HSE06 gives a (0 0 1)-oriented surface of TiSc2O5 (Cmcm) (film 10.0 angstroms in thickness) a calculated minimum direct energy gap of 5.459 eV.
HISS gives a (1 1 0)-oriented surface of NiTeO4 (Imma) (film 8.5 angstroms in thickness) (remark: not the ground state; doubtful: it includes the strain energy of another functional's geometry) an E_surf of 1.53 J/m².
PET-OMat-S (machine-learned potential) predicts that a neutral S-on-Cd antisite (SCd) in CdPb2SSe2 (I4mm) (30-atom cell, μ_i = μ_i(pure element)) has a ΔE_f of 2.08 eV.
HSE06 predicts that a Sb-for-Mo substitution (SbMo) in MoBaO3 (P6_3/mmc) (1-in-8 replacement) (remark: doubtful: it includes the strain energy of another functional's geometry) has a ΔE_sub of 3.31 eV.
HSE06 gives Ta4Nb3 (R-3m) a density of electronic states g(E) within roughly 0.2 eV on either side of the Fermi level of 1.127 states/eV per atom.
PBEsol predicts that a (0 0 1)-oriented surface of Sc5S2 (C2/c) (film 15.5 angstroms in thickness) has an E_surf of 1.36 J/m².
TASK gives a (1 0 0)-oriented surface of CdBeSe2 (Pna2_1) (film 6.7 angstroms in thickness) an ionization potential of 6.14 eV.
rev-vdW-DF2 gives a (1 1 0)-oriented surface of beta-Sr2GeN2 (film 4.8 angstroms in thickness) (remark: doubtful: it includes the strain energy of another functional's geometry) an E_surf of 0.79 J/m².